DFT results

initially bare anatase TiO2(001), after adsorbing 10.9 HCl per nm², 1.28 nm² cell
functional: r2SCAN+rVV10
remark: a rebuilt layer, which a real surface needn't reach; the starting surface has a lower form
⟨q_Bader⟩ before modification, lifted surface O bonded to 2 added H: -1.10 e
mean Bader charge of lifted surface O bonded to 2 H from the added atoms, after modification: -1.25 e
average pre-modification O–Ti bond distance over the unbroken backbonds of lifted surface O coordinated to 2 added H: 1.968 Å
⟨d(O–Ti)⟩ after modification (unbroken back bonds, lifted surface O bound to 2 added H): 2.145 Å